Computed values

AuCuSb4 (P2_1/c) by r2SCAN meta-GGA -> electrons per atom (filled shells, Sb 5p) 3.3, band centre from the Fermi level (filled shells, Sb 5p) -3.20 eV
NbRbS6 (Cc) by r2SCAN+rVV10 -> electrons per atom (filled shells, Rb 4p) 6.0, band centre from the valence band top (filled shells, Rb 4p) -10.36 eV, electrons per atom (filled shells, Nb 4d) 3.9, electrons per atom (filled shells, S 3p) 4.3, band centre from the valence band top (filled shells, S 3p) -3.32 eV
BaB6 (Pm-3m) by r2SCAN meta-GGA -> electrons per atom (filled shells, Ba 5p) 5.9, band centre from the Fermi level (filled shells, Ba 5p) -12.29 eV, electrons per atom (filled shells, B 2p) 2.5, band centre from the Fermi level (filled shells, B 2p) -4.05 eV
In3Au2 (P6_3/mmc) by r2SCAN meta-GGA -> electrons per atom (filled shells, Au 5d) 9.6, band centre from the Fermi level (filled shells, Au 5d) -5.10 eV, electrons per atom (filled shells, In 5s) 1.3, band centre from the Fermi level (filled shells, In 5s) -5.33 eV, electrons per atom (filled shells, In 5p) 2.0, band centre from the Fermi level (filled shells, In 5p) -3.49 eV